First-principles data

Task: estimate the ωB97M-V/SMD//B3LYP-D4 result for OH⁻-induced splitting of Si(OH)$_{3}$-OSi(OH)$_{3}$ (SiO$_{2}$ model cluster) at its Si–O bond under aqueous conditions (associative pathway, 4 additional explicit waters, etchant concentration 1 mol/L) (remark: this method missed its lab check).
Answer: gas-phase electronic part of the Gibbs energy barrier at 25 °C 60.9 kJ/mol, continuum solvation part of the Gibbs energy barrier at 25 °C -4.4 kJ/mol, zero-point part of the Gibbs energy barrier at 25 °C -1.6 kJ/mol, thermal enthalpy part of the Gibbs energy barrier at 25 °C -6.8 kJ/mol and entropic (-TΔS) part of the Gibbs energy barrier at 25 °C 17.2 kJ/mol